With DFT (PBEsol), we obtain for Zn and Hf co-doped wurtzite AlN (16.7% and 16.7% of cation sites, respectively) ((0001) film at -1% biaxial strain, one quasi-random Al32Zn8Hf8N48 cell) (remark: not checked against measurements) a piezoelectrically stiffened longitudinal sound velocity along the c axis of 7.46 km/s.
With r2SCAN+rVV10, we obtain for wurtzite Al0.75Sc0.25N with Hf on 4.17% of the cation sites and C on 4.17% of the anion sites (stress-free, one quasi-random Al34Sc12Hf2C2N46 cell) a piezoelectrically stiffened longitudinal sound velocity along the c axis of 8.62 km/s.
Calculations on wurtzite-structure ZnO with 2.08% cation-site occupancy by silicon and 2.08% charge-compensating metal-site vacancies (stress-free, one quasi-random Zn46SiO48 cell) with r2SCAN+rVV10 (remark: not checked against measurements) yield a piezoelectrically stiffened longitudinal sound velocity along the c axis of 6.36 km/s.
With DFT (PBEsol), we obtain for wurtzite AlN alloyed with Y at 4.17% of the cation sites (stress-free, one quasi-random Al46Y2N48 cell) a piezoelectrically stiffened longitudinal sound velocity along the c axis of 10.28 km/s.
With DFT (LDA), we obtain for Zn and Si co-doped wurtzite GaN (8.33% and 8.33% of cation sites, respectively) ((0001) film at +2% biaxial strain, one quasi-random Ga40Zn4Si4N48 cell) (remark: not checked against measurements) a piezoelectrically stiffened longitudinal sound velocity along the c axis of 7.91 km/s.
With DFT (r2SCAN), we obtain for wurtzite ZnO alloyed with Mg at 16.7% of the cation sites ((0001) film at 0% biaxial strain, one quasi-random Zn40Mg8O48 cell) (remark: not checked against measurements) a piezoelectrically stiffened longitudinal sound velocity along the c axis of 6.65 km/s.
With DFT (r2SCAN), we obtain for wurtzite AlN with Zn on 4.17% of the cation sites and Hf on 4.17% of the cation sites (stress-free, one quasi-random Al44Zn2Hf2N48 cell) a piezoelectrically stiffened longitudinal sound velocity along the c axis of 9.99 km/s.
Calculations on wurtzite AlN with Mg on 8.33% of the cation sites and Ti on 8.33% of the cation sites ((0001) film at +1% biaxial strain, one quasi-random Al40Mg4Ti4N48 cell) with DFT (r2SCAN) (remark: not checked against measurements) yield a piezoelectrically stiffened longitudinal sound velocity along the c axis of 9.99 km/s.
With hybrid DFT (HSE06), we obtain for wurtzite Al0.67Sc0.33N with Ca on 2.08% of the cation sites and O on 2.08% of the anion sites (stress-free, one quasi-random Al31Sc16CaN47O cell) a piezoelectrically stiffened longitudinal sound velocity along the c axis of 8.71 km/s.
With DFT (r2SCAN), we obtain for wurtzite GaN alloyed with Sc at 25% of the cation sites ((0001) film at -2% biaxial strain, one quasi-random Ga36Sc12N48 cell) (remark: not checked against measurements) a piezoelectrically stiffened longitudinal sound velocity along the c axis of 7.69 km/s.
With DFT (PBEsol), we obtain for wurtzite Al0.67Sc0.33N alloyed with Ga at 8.33% of the cation sites ((0001) film at -3% biaxial strain, one quasi-random Al28Sc16Ga4N48 cell) (remark: not checked against measurements) a piezoelectrically stiffened longitudinal sound velocity along the c axis of 8.91 km/s.
With DFT (LDA), we obtain for wurtzite GaN with Sc on 16.7% of the cation sites, with the dopants filling adjacent basal planes in turn (stress-free, Ga40Sc8N48 cell) (remark: not checked against measurements) a piezoelectrically stiffened longitudinal sound velocity along the c axis of 7.79 km/s.
With DFT (r2SCAN), we obtain for wurtzite GaN alloyed with Gd at 16.7% of the cation sites ((0001) film at 0% biaxial strain, one quasi-random Ga40Gd8N48 cell) (remark: not checked against measurements) a piezoelectrically stiffened longitudinal sound velocity along the c axis of 6.73 km/s.
With DFT (PBEsol), we obtain for wurtzite AlN with Ca on 8.33% of the cation sites and Si on 8.33% of the cation sites ((0001) film at +3% biaxial strain, one quasi-random Al40Ca4Si4N48 cell) (remark: not checked against measurements) a piezoelectrically stiffened longitudinal sound velocity along the c axis of 9.55 km/s.
With DFT (LDA), we obtain for Ca and Si co-doped wurtzite AlN (16.7% and 16.7% of cation sites, respectively) ((0001) film at -3% biaxial strain, one quasi-random Al32Ca8Si8N48 cell) (remark: not checked against measurements) a piezoelectrically stiffened longitudinal sound velocity along the c axis of 10.18 km/s.
Calculations on wurtzite GaN alloyed with Gd at 25% of the cation sites (stress-free, one quasi-random Ga36Gd12N48 cell) with hybrid DFT (HSE06) (remark: not checked against measurements) yield a piezoelectrically stiffened longitudinal sound velocity along the c axis of 6.33 km/s.
Calculations on wurtzite-structure Al0.67Sc0.33N with 6.25% cation-site occupancy by titanium and 2.08% charge-compensating metal-site vacancies (stress-free, one quasi-random Al28Sc16Ti3N48 cell) with DFT (r2SCAN) yield a piezoelectrically stiffened longitudinal sound velocity along the c axis of 8.08 km/s.
Calculations on Zn and V co-doped wurtzite AlN (16.7% and 8.33% of cation sites, respectively) (stress-free, one quasi-random Al36Zn8V4N48 cell) with hybrid DFT (HSE06) yield a piezoelectrically stiffened longitudinal sound velocity along the c axis of 9.62 km/s.
Calculations on wurtzite GaN alloyed with In at 16.7% of the cation sites ((0001) film at -1% biaxial strain, one quasi-random Ga40In8N48 cell) with DFT (r2SCAN) (remark: not checked against measurements) yield a piezoelectrically stiffened longitudinal sound velocity along the c axis of 7.73 km/s.
With DFT (r2SCAN), we obtain for wurtzite AlN alloyed with Gd at 8.33% of the cation sites ((0001) film at -2% biaxial strain, one quasi-random Al44Gd4N48 cell) (remark: not checked against measurements) a piezoelectrically stiffened longitudinal sound velocity along the c axis of 9.89 km/s.
Calculations on wurtzite AlN with Gd on 16.7% of the cation sites ((0001) film at -1% biaxial strain, one quasi-random Al40Gd8N48 cell) with DFT (LDA) (remark: not checked against measurements) yield a piezoelectrically stiffened longitudinal sound velocity along the c axis of 8.42 km/s.
With r2SCAN+rVV10, we obtain for Ca and Si co-doped wurtzite GaN (16.7% and 16.7% of cation sites, respectively) ((0001) film at -2% biaxial strain, one quasi-random Ga32Ca8Si8N48 cell) (remark: not checked against measurements) a piezoelectrically stiffened longitudinal sound velocity along the c axis of 7.83 km/s.
Calculations on wurtzite GaN with Lu on 16.7% of the cation sites ((0001) film at -2% biaxial strain, one quasi-random Ga40Lu8N48 cell) with r2SCAN+rVV10 (remark: not checked against measurements) yield a piezoelectrically stiffened longitudinal sound velocity along the c axis of 6.94 km/s.
Calculations on Zn and Ta co-doped wurtzite GaN (33.3% and 16.7% of cation sites, respectively) (stress-free, one quasi-random Ga24Zn16Ta8N48 cell) with hybrid DFT (HSE06) (remark: not checked against measurements) yield a piezoelectrically stiffened longitudinal sound velocity along the c axis of 6.10 km/s.
With DFT (LDA), we obtain for Zn and Zr co-doped wurtzite GaN (16.7% and 16.7% of cation sites, respectively) ((0001) film at 0% biaxial strain, one quasi-random Ga32Zn8Zr8N48 cell) (remark: not checked against measurements) a piezoelectrically stiffened longitudinal sound velocity along the c axis of 6.95 km/s.
Calculations on Li and Si co-doped wurtzite GaN (12.5% and 25% of cation sites, respectively) (stress-free, one quasi-random Ga30Si12Li6N48 cell) with hybrid DFT (HSE06) (remark: not checked against measurements) yield a piezoelectrically stiffened longitudinal sound velocity along the c axis of 8.62 km/s.
With r2SCAN+rVV10, we obtain for Mg and Si co-doped wurtzite GaN (8.33% and 8.33% of cation sites, respectively) ((0001) film at -2% biaxial strain, one quasi-random Ga40Mg4Si4N48 cell) (remark: not checked against measurements) a piezoelectrically stiffened longitudinal sound velocity along the c axis of 8.57 km/s.
With r2SCAN+rVV10, we obtain for wurtzite AlN with Gd on 33.3% of the cation sites ((0001) film at -2% biaxial strain, one quasi-random Al32Gd16N48 cell) (remark: not checked against measurements) a piezoelectrically stiffened longitudinal sound velocity along the c axis of 7.09 km/s.
With DFT (r2SCAN), we obtain for wurtzite GaN alloyed with La at 16.7% of the cation sites ((0001) film at -3% biaxial strain, one quasi-random Ga40La8N48 cell) (remark: not checked against measurements) a piezoelectrically stiffened longitudinal sound velocity along the c axis of 7.05 km/s.
With hybrid DFT (HSE06), we obtain for B and La co-doped wurtzite AlN (8.33% and 8.33% of cation sites, respectively) (stress-free, one quasi-random Al40B4La4N48 cell) a piezoelectrically stiffened longitudinal sound velocity along the c axis of 9.66 km/s.
Calculations on wurtzite ZnO alloyed with Be at 41.7% of the cation sites (stress-free, one quasi-random Zn28Be20O48 cell) with r2SCAN+rVV10 (remark: not checked against measurements) yield a piezoelectrically stiffened longitudinal sound velocity along the c axis of 7.55 km/s.
Calculations on Ca and Sn co-doped wurtzite AlN (16.7% and 16.7% of cation sites, respectively) (stress-free, one quasi-random Al32Ca8Sn8N48 cell) with DFT (PBEsol) yield a piezoelectrically stiffened longitudinal sound velocity along the c axis of 8.18 km/s.